Simulation summary

ErZnAl [P63/mmc, hexagonal] | DFT-r2SCAN | bulk modulus: 79 GPa
CeFe2Si2 [I4/mmm, tetragonal] | DFT-r2SCAN | bulk modulus: 116 GPa
Hf3Zn2In [P4/mmm, tetragonal] | DFT-r2SCAN | bulk modulus: 113 GPa
MnFeAlSi [Pmmm, orthorhombic] | DFT-r2SCAN | bulk modulus: 146 GPa